DFT results

Within LDA, O4Sn3Zn [Pmm2, no. 25] (remark: without LO-TO splitting) is found to have a highest-frequency Γ mode without LO–TO splitting of 562 cm^-1.